Relaxed structures from a DFT study of O on N's site at the perfect basal screw dislocation in AlN (P63mc)

They can include metastable forms and reference structures, such as a clean host or a free molecule. Learned potentials proposed many of the starting structures, and made any amorphous part.

The defect in the dipole's cell (Al288N287O, charge +1), relaxed in r2SCAN:
576
Lattice="16.2484 -14.9327 1.5532 16.1962 14.9327 -1.5536 0 0 12.4276" pbc="T T T"
N 22.726 7.171 -0.654
Al 10.133 7.764 -0.598
Al 20.932 7.769 -0.479
N 20.939 9.667 -0.457
Al 11.933 10.245 -0.451
N 20.928 4.704 -0.373
Al 11.944 5.285 -0.387
N 11.929 7.18 -0.439
N 17.327 7.184 -0.367
Al 15.532 7.772 -0.361
N 15.534 9.667 -0.362
Al 17.329 10.258 -0.356
N 15.538 4.691 -0.281
Al 17.329 5.29 -0.293
N 17.326 12.155 -0.287
Al 15.532 12.742 -0.263
N 11.931 2.186 -0.165
Al 20.901 2.807 -0.223
N 17.315 2.195 -0.12
Al 15.529 2.797 -0.131
N 15.555 -0.306 0.115
Al 17.341 0.301 0.095
N 20.936 -0.306 0.181
Al 11.96 0.288 0.16
N 3.777 2.202 0.183
Al 29.058 2.791 0.178
N 17.35 -2.79 0.291
Al 15.562 -2.195 0.269
Al 22.7 0.323 0.251
N 25.397 2.187 0.319
N 11.97 -2.807 0.355
Al 20.952 -2.201 0.385
N 10.205 -0.314 0.352
Al 10.178 -2.197 0.504
Al 7.446 2.788 0.519
N 10.166 -5.276 0.624
Al 22.758 -4.675 0.624
N 22.74 -2.777 0.595
N 7.442 4.684 0.581
Al 25.443 5.27 0.604
N 26.384 -5.27 0.931
Al 6.536 -4.673 0.933
N 9.215 7.172 0.939
Al 23.641 7.762 0.874
N 6.527 -2.774 0.961
Al 23.66 2.788 1.038
N 23.659 4.684 0.975
Al 9.228 5.272 0.952
Al 26.397 -2.194 1.054
N 20.022 7.186 1.092
Al 12.837 7.768 1.122
N 12.839 9.66 1.11
Al 20.027 10.254 1.115
N 28.183 -2.795 1.198
Al 4.734 -2.199 1.173
N 26.419 -0.308 1.205
N 9.182 2.183 1.234
N 12.849 4.686 1.193
Al 20.02 5.294 1.181
N 14.632 7.179 1.193
Al 18.227 7.774 1.178
N 18.232 9.669 1.188
Al 14.633 10.253 1.193
Al 6.485 0.323 1.305
N 18.229 4.696 1.267
Al 14.639 5.285 1.257
N 14.632 12.149 1.274
Al 18.228 12.741 1.274
N 4.723 -0.301 1.373
N 31.78 -0.291 1.436
Al 28.178 0.289 1.397
N 14.628 2.191 1.437
N 19.993 2.198 1.373
Al 12.84 2.793 1.375
Al 18.214 2.799 1.411
Al 1.121 0.301 1.461
N 14.652 -12.732 1.668
Al 18.245 -12.138 1.698
N 12.876 -0.309 1.729
N 18.244 -0.299 1.673
Al 14.652 0.295 1.655
Al 20.027 0.31 1.687
N 28.147 2.193 1.717
N 18.259 -10.237 1.839
N 14.663 -2.798 1.832
Al 18.254 -2.193 1.839
Al 4.687 2.805 1.779
N 12.872 -10.244 1.914
Al 14.663 -9.658 1.853
Al 20.053 -9.645 1.928
N 14.658 -7.758 1.913
Al 18.259 -7.17 1.933
N 18.256 -5.273 1.92
Al 14.659 -4.689 1.923
N 20.041 -2.789 1.937
Al 12.868 -2.201 1.885
Al 9.226 0.272 1.899
N 6.441 2.176 1.94
Al 26.371 2.795 1.884
N 20.05 -7.75 2.017
Al 12.86 -7.175 1.988
N 12.87 -5.282 1.998
Al 20.055 -4.683 1.997
N 23.719 -0.296 1.95
N 9.244 -2.783 2.102
N 26.376 4.683 2.109
Al 6.51 5.269 2.124
N 9.241 -7.762 2.17
Al 23.672 -7.171 2.235
N 23.674 -5.268 2.202
Al 9.248 -4.682 2.196
Al 23.675 -2.19 2.16
N 7.457 -5.268 2.461
Al 25.47 -4.679 2.469
Al 7.458 -2.19 2.502
Al 22.724 5.271 2.539
N 22.727 7.171 2.453
Al 10.133 7.764 2.508
N 25.456 -2.778 2.562
N 10.158 4.682 2.552
Al 20.932 7.769 2.628
N 3.824 -2.782 2.727
N 7.507 -0.296 2.711
N 22.655 2.175 2.725
N 20.928 4.704 2.734
Al 11.944 5.284 2.72
N 11.929 7.179 2.668
N 17.327 7.183 2.739
Al 15.532 7.772 2.746
N 15.534 9.666 2.745
N 20.94 9.667 2.651
Al 11.933 10.245 2.656
Al 29.088 -2.196 2.78
Al 25.441 0.272 2.765
Al 10.155 2.796 2.776
N 15.537 4.689 2.825
Al 17.328 5.288 2.814
Al 17.328 10.258 2.75
N 17.325 12.155 2.82
Al 15.532 12.742 2.844
N 29.094 -0.299 2.935
N 11.931 2.187 2.943
Al 20.902 2.807 2.884
N 2.028 -0.291 2.988
Al 3.811 0.309 2.976
Al 30.873 0.296 3.007
N 17.315 2.196 2.988
Al 15.528 2.794 2.975
N 17.344 -12.731 3.227
Al 15.555 -12.143 3.239
N 15.557 -0.302 3.226
Al 17.341 0.302 3.202
N 20.937 -0.305 3.289
Al 11.96 0.288 3.267
N 3.777 2.201 3.29
Al 29.058 2.791 3.284
N 15.565 -10.242 3.388
Al 17.358 -9.653 3.4
N 17.35 -2.789 3.398
Al 15.56 -2.196 3.373
Al 22.7 0.323 3.358
N 25.397 2.187 3.426
N 20.959 -10.229 3.48
Al 11.965 -9.654 3.494
N 11.955 -7.757 3.547
N 17.354 -7.756 3.475
Al 15.561 -7.174 3.468
N 15.564 -5.278 3.471
Al 17.358 -4.682 3.466
N 11.968 -2.805 3.466
Al 20.953 -2.201 3.491
N 10.204 -0.313 3.46
Al 20.963 -7.17 3.587
N 20.962 -5.271 3.566
Al 11.96 -4.695 3.562
Al 10.179 -2.197 3.611
Al 7.446 2.788 3.626
Al 10.155 -7.173 3.708
N 10.168 -5.275 3.733
Al 22.758 -4.675 3.731
N 22.741 -2.776 3.702
N 7.442 4.684 3.688
Al 25.443 5.27 3.709
N 22.754 -7.763 3.763
N 26.384 -5.27 4.038
Al 6.537 -4.674 4.04
N 9.215 7.172 4.046
Al 23.641 7.762 3.981
N 6.527 -2.775 4.068
Al 23.66 2.788 4.145
N 23.66 4.684 4.082
Al 9.228 5.272 4.058
Al 26.396 -2.194 4.161
N 20.022 7.187 4.199
Al 12.837 7.768 4.229
N 12.839 9.66 4.217
Al 20.027 10.254 4.221
N 28.183 -2.795 4.305
Al 4.735 -2.199 4.28
N 26.419 -0.307 4.312
N 9.182 2.184 4.341
N 12.849 4.687 4.3
Al 20.02 5.294 4.287
N 14.632 7.179 4.3
Al 18.227 7.774 4.284
N 18.231 9.669 4.295
Al 14.633 10.254 4.3
Al 6.485 0.323 4.412
N 18.229 4.696 4.375
Al 14.639 5.284 4.363
N 14.632 12.15 4.381
Al 18.228 12.742 4.381
N 4.724 -0.301 4.481
N 31.78 -0.29 4.543
Al 28.178 0.29 4.503
N 14.628 2.193 4.546
N 19.993 2.199 4.48
Al 12.84 2.794 4.482
Al 18.214 2.8 4.517
Al 1.121 0.302 4.567
N 14.652 -12.733 4.776
Al 18.245 -12.138 4.803
N 12.877 -0.308 4.837
N 18.245 -0.298 4.783
Al 14.652 0.296 4.761
Al 20.028 0.31 4.794
N 28.148 2.194 4.824
N 18.259 -10.236 4.946
N 14.663 -2.797 4.947
Al 18.254 -2.193 4.94
Al 4.687 2.805 4.885
N 12.873 -10.243 5.021
Al 14.663 -9.657 4.954
Al 20.053 -9.645 5.033
N 14.658 -7.757 5.022
Al 18.259 -7.169 5.033
N 18.256 -5.273 5.029
Al 14.66 -4.688 5.018
N 20.04 -2.789 5.045
Al 12.868 -2.2 4.991
Al 9.226 0.272 5.005
N 6.44 2.176 5.047
Al 26.37 2.795 4.991
N 20.05 -7.75 5.123
Al 12.861 -7.174 5.092
N 12.872 -5.281 5.112
Al 20.055 -4.683 5.1
N 23.719 -0.296 5.058
N 9.244 -2.783 5.21
N 26.377 4.684 5.216
Al 6.51 5.269 5.23
N 9.241 -7.762 5.277
Al 23.672 -7.171 5.342
N 23.673 -5.268 5.31
Al 9.249 -4.682 5.302
Al 23.674 -2.19 5.268
N 7.458 -5.267 5.569
Al 25.47 -4.679 5.576
Al 7.458 -2.19 5.61
Al 22.724 5.271 5.646
N 22.726 7.171 5.559
Al 10.133 7.764 5.615
N 25.456 -2.778 5.669
N 10.158 4.682 5.659
Al 20.931 7.769 5.735
N 3.824 -2.781 5.833
N 7.508 -0.296 5.818
N 22.654 2.175 5.832
N 20.928 4.704 5.841
Al 11.944 5.285 5.826
N 11.929 7.18 5.775
N 17.327 7.184 5.846
N 20.939 9.667 5.757
Al 11.933 10.245 5.763
Al 29.088 -2.195 5.887
Al 25.441 0.272 5.872
Al 10.155 2.797 5.883
N 15.538 4.691 5.932
Al 17.328 5.29 5.92
Al 15.532 7.772 5.853
N 15.534 9.667 5.852
Al 17.328 10.258 5.857
N 17.325 12.155 5.926
N 29.094 -0.297 6.041
Al 20.901 2.807 5.991
Al 15.532 12.743 5.95
N 2.027 -0.29 6.095
Al 3.81 0.31 6.082
Al 30.873 0.298 6.114
N 11.931 2.188 6.05
N 17.315 2.197 6.096
Al 15.528 2.796 6.081
N 17.343 -12.728 6.334
Al 15.555 -12.142 6.345
N 15.557 -0.301 6.337
Al 17.342 0.304 6.309
N 20.937 -0.306 6.397
Al 11.961 0.289 6.373
N 3.776 2.204 6.397
Al 29.058 2.792 6.39
N 15.565 -10.238 6.495
Al 17.359 -9.654 6.503
N 17.35 -2.788 6.505
Al 15.563 -2.191 6.476
Al 22.7 0.323 6.466
N 25.397 2.188 6.532
N 20.959 -10.228 6.587
Al 11.964 -9.655 6.598
N 17.354 -7.755 6.581
Al 15.564 -7.178 6.566
N 15.567 -5.279 6.592
Al 17.361 -4.678 6.564
N 11.97 -2.806 6.577
Al 20.952 -2.201 6.598
N 10.206 -0.313 6.568
N 11.956 -7.755 6.655
Al 20.963 -7.171 6.692
N 20.958 -5.272 6.674
Al 11.957 -4.695 6.666
Al 10.178 -2.196 6.719
Al 7.446 2.788 6.732
Al 10.153 -7.175 6.814
N 10.17 -5.276 6.843
Al 22.758 -4.675 6.838
N 22.739 -2.777 6.81
N 7.442 4.684 6.795
Al 25.442 5.269 6.816
N 22.753 -7.763 6.87
N 26.383 -5.27 7.145
Al 6.535 -4.673 7.146
Al 23.639 7.762 7.088
N 6.526 -2.774 7.175
N 23.659 4.684 7.189
Al 9.228 5.273 7.165
N 9.215 7.172 7.153
Al 26.396 -2.193 7.267
Al 23.66 2.788 7.252
N 20.022 7.187 7.306
Al 12.837 7.769 7.336
N 12.839 9.661 7.323
Al 20.027 10.255 7.328
N 28.183 -2.794 7.412
Al 4.734 -2.198 7.386
N 26.419 -0.306 7.419
N 9.182 2.184 7.448
N 12.848 4.688 7.407
Al 20.02 5.295 7.394
N 14.632 7.18 7.407
Al 18.227 7.775 7.391
N 18.231 9.67 7.402
Al 14.633 10.254 7.406
Al 6.485 0.324 7.519
N 18.229 4.698 7.482
Al 14.639 5.286 7.47
N 14.632 12.151 7.487
Al 18.228 12.743 7.487
N 4.723 -0.3 7.587
N 31.78 -0.288 7.649
Al 28.178 0.291 7.61
N 19.992 2.198 7.587
Al 12.839 2.797 7.589
Al 18.214 2.802 7.624
Al 1.121 0.304 7.674
N 14.627 2.197 7.653
N 14.652 -12.728 7.883
Al 18.245 -12.136 7.91
N 12.88 -0.308 7.944
N 18.243 -0.3 7.892
Al 14.652 0.304 7.867
Al 20.028 0.311 7.902
N 28.148 2.196 7.93
Al 18.252 -2.192 8.045
Al 4.687 2.806 7.992
N 12.874 -10.239 8.127
N 18.259 -10.231 8.053
Al 14.661 -9.66 8.057
Al 20.055 -9.645 8.14
N 14.66 -7.741 8.13
Al 18.261 -7.175 8.134
N 18.241 -5.276 8.138
Al 14.629 -4.672 8.078
N 14.667 -2.807 8.063
Al 12.862 -2.196 8.101
Al 9.225 0.273 8.112
Al 26.369 2.795 8.098
N 20.048 -7.749 8.231
Al 12.852 -7.18 8.2
N 12.882 -5.284 8.228
Al 20.059 -4.684 8.207
N 20.035 -2.791 8.153
N 23.719 -0.296 8.165
N 6.44 2.177 8.153
N 9.242 -2.783 8.317
N 26.376 4.683 8.323
Al 6.51 5.269 8.338
N 9.24 -7.763 8.383
Al 23.672 -7.171 8.449
N 23.673 -5.267 8.417
Al 9.245 -4.681 8.409
Al 23.674 -2.19 8.374
N 7.456 -5.268 8.675
Al 25.47 -4.679 8.683
Al 7.456 -2.19 8.716
N 22.726 7.171 8.667
Al 10.133 7.765 8.722
N 25.456 -2.778 8.776
N 10.158 4.682 8.766
Al 22.724 5.271 8.753
Al 20.931 7.769 8.842
N 3.823 -2.781 8.94
N 7.507 -0.295 8.925
N 22.654 2.174 8.939
N 20.928 4.704 8.948
Al 11.944 5.286 8.933
N 11.929 7.18 8.882
N 20.939 9.667 8.864
Al 11.933 10.245 8.87
Al 29.088 -2.195 8.993
Al 25.441 0.272 8.979
Al 10.155 2.797 8.99
N 15.538 4.692 9.039
Al 17.329 5.291 9.028
N 17.327 7.184 8.953
Al 15.532 7.773 8.96
N 15.534 9.667 8.959
Al 17.328 10.258 8.964
N 17.325 12.156 9.033
N 29.094 -0.296 9.148
Al 20.901 2.807 9.098
Al 15.532 12.743 9.057
N 2.027 -0.289 9.201
Al 3.81 0.31 9.189
Al 30.873 0.299 9.221
N 11.931 2.188 9.157
N 17.315 2.2 9.202
Al 15.528 2.799 9.189
N 17.343 -12.725 9.44
N 15.557 -0.296 9.441
Al 17.343 0.311 9.416
Al 15.555 -12.138 9.452
N 20.937 -0.306 9.503
Al 11.96 0.29 9.481
N 3.776 2.204 9.504
Al 29.058 2.792 9.498
N 15.565 -10.226 9.601
Al 17.363 -9.656 9.613
N 17.334 -2.806 9.614
Al 15.558 -2.173 9.587
Al 22.7 0.323 9.573
N 25.396 2.187 9.639
N 20.959 -10.227 9.694
Al 11.962 -9.656 9.707
N 17.349 -7.737 9.688
Al 15.558 -7.254 9.681
O 15.56 -5.293 9.685
Al 17.416 -4.669 9.681
N 11.966 -2.805 9.68
Al 20.952 -2.201 9.705
N 10.205 -0.312 9.674
N 11.953 -7.757 9.76
Al 20.964 -7.17 9.801
N 20.957 -5.271 9.78
Al 11.949 -4.69 9.776
Al 10.174 -2.194 9.825
Al 7.446 2.788 9.84
Al 10.15 -7.175 9.922
N 10.165 -5.276 9.947
Al 22.758 -4.675 9.945
N 22.739 -2.777 9.916
N 7.442 4.685 9.902
Al 25.442 5.269 9.924
N 22.753 -7.763 9.977
Al 23.639 7.762 10.195
N 26.383 -5.27 10.252
Al 6.535 -4.673 10.253
N 6.526 -2.774 10.282
N 23.659 4.684 10.295
Al 9.228 5.273 10.272
N 9.215 7.172 10.26
Al 26.396 -2.193 10.374
Al 23.66 2.788 10.359
N 20.022 7.187 10.413
Al 12.837 7.769 10.443
N 12.839 9.661 10.43
Al 20.027 10.255 10.435
N 28.183 -2.794 10.518
Al 4.734 -2.199 10.493
N 26.419 -0.307 10.526
N 12.848 4.688 10.514
Al 20.02 5.295 10.501
N 14.632 7.18 10.514
Al 18.227 7.775 10.498
N 18.231 9.67 10.509
Al 14.633 10.254 10.513
Al 6.485 0.324 10.626
N 9.182 2.184 10.555
N 18.229 4.698 10.589
Al 14.639 5.286 10.578
N 14.633 12.15 10.594
Al 18.228 12.742 10.595
N 4.723 -0.3 10.694
Al 28.178 0.29 10.717
N 19.992 2.197 10.694
Al 12.839 2.797 10.696
Al 18.214 2.802 10.732
N 31.78 -0.289 10.756
Al 1.121 0.303 10.781
N 14.627 2.196 10.759
N 14.652 -12.727 10.988
Al 18.245 -12.136 11.018
N 12.88 -0.311 11.05
N 18.242 -0.303 10.992
Al 14.651 0.305 10.977
Al 20.027 0.309 11.007
N 28.148 2.195 11.037
N 14.669 -2.816 11.143
Al 4.687 2.805 11.1
N 12.872 -10.239 11.234
N 18.258 -10.23 11.158
Al 14.66 -9.662 11.175
Al 20.055 -9.645 11.249
N 14.66 -7.741 11.23
N 18.24 -5.276 11.239
Al 12.864 -2.199 11.203
Al 18.252 -2.192 11.163
Al 9.225 0.273 11.22
Al 26.37 2.795 11.205
N 20.048 -7.748 11.337
Al 12.85 -7.181 11.308
Al 18.261 -7.175 11.259
N 12.873 -5.286 11.312
Al 14.627 -4.677 11.291
Al 20.057 -4.684 11.319
N 20.035 -2.792 11.257
N 23.719 -0.296 11.271
N 6.441 2.176 11.26
N 9.242 -2.783 11.423
N 26.376 4.683 11.43
Al 6.51 5.269 11.445
N 9.24 -7.763 11.491
N 23.673 -5.268 11.523
Al 9.245 -4.682 11.516
Al 23.675 -2.19 11.481
Al 23.672 -7.171 11.556
N 7.456 -5.268 11.782
Al 25.47 -4.679 11.79
Al 7.457 -2.189 11.824
N 25.456 -2.778 11.882
N 10.159 4.682 11.873
Al 22.724 5.271 11.86
N 3.824 -2.781 12.047
N 7.507 -0.295 12.031
N 22.654 2.174 12.046
Al 29.088 -2.196 12.1
Al 25.441 0.272 12.086
Al 10.155 2.796 12.097
N 2.027 -0.291 12.308
N 29.094 -0.298 12.255
Al 3.81 0.309 12.297
Al 30.873 0.297 12.328
N 17.344 -12.728 12.547
Al 15.555 -12.142 12.561
N 15.564 -10.237 12.708
Al 17.359 -9.654 12.723
N 20.959 -10.228 12.801
Al 11.963 -9.656 12.818
N 17.354 -7.755 12.797
Al 15.564 -7.18 12.798
N 15.565 -5.281 12.778
Al 17.36 -4.679 12.797
N 11.955 -7.757 12.867
Al 20.963 -7.17 12.91
N 20.959 -5.272 12.886
Al 11.955 -4.695 12.887
Al 10.153 -7.175 13.029
N 22.754 -7.763 13.084
